DFT results

| crystal | system | method | remark | result |
|---|---|---|---|---|
| bare monoclinic HfO2(-111) | Si atom (in F3Si; bonded to 3 F, and to O of the surface) of reacted SiF4 (split into F3Si (on Hf and O) and F (on Hf)), coverage 0.76 per nm² | HSE06 ΔSCF on r2SCAN+rVV10 geometries | not checked against measurements; other products may be lower | EB(Si 2p3/2) − EB(Si 2p3/2 of Si bonded to 4 F in gas-phase SiF4) -2.17 eV |
| bare TiN (100) substrate | Si atom (bonded to 4 Cl, and to N of the surface) of intact adsorbed SiCl4, coverage 0.86 per nm² | RPBE ΔSCF on r2SCAN+rVV10 geometries | not checked against measurements; at best metastable, as a reacted form is lower | XPS chemical shift of Si 2p3/2 vs. Si bonded to 4 Cl in SiCl4(g) (adsorbate-free surface work function added) -5.45 eV |
| bare Ge(100), with buckled dimers (p(2×2)) | Si atom (in H8NSi3; bonded to 3 H and N; Si-N 1.72 Å) of reacted trisilylamine (split into H8NSi3 (on Ge) and H (on Ge)), coverage 0.78 per nm² | HSE06 ΔSCF on r2SCAN+rVV10 geometries | not checked against measurements; other products may be lower | shift in Si 2p3/2 binding energy from that of Si bonded to 3 H and N in SiH3(NSi2H6) vapor -0.92 eV |
| clean (010) face of orthorhombic NiSi (Pnma, shortest axis b) | Si atom (in C2H6ClSi; bonded to 2 C and Cl, and to Si of the surface) of reacted SiMe2Cl2 (split into C2H6ClSi (on Ni and Si) and Cl (on Si)), coverage 0.89 per nm² | r2SCAN ΔSCF on r2SCAN+rVV10 geometries | not checked against measurements; the thin slab distorts; the surface is metastable, as it has a lower form; other products may be lower | core-level Si 2p3/2 binding-energy shift (relative to Si bonded to 2 C and 2 Cl in gaseous SiMe2Cl2, after adding the adsorbate-free surface's work function) -2.73 eV; initial-state part of the Si 2p3/2 shift (relative to Si bonded to 2 C and 2 Cl in gaseous SiMe2Cl2, after adding the adsorbate-free surface's work function) -0.30 eV; final-state (screening) part of the Si 2p3/2 shift (relative to Si bonded to 2 C and 2 Cl in gaseous SiMe2Cl2, after adding the adsorbate-free surface's work function) -2.43 eV |